DFT results

DFT (PBEsol) run on ordered Sc0.4Ga0.6N in No. 44 finished: theoretical bandgap energy = 2.51 eV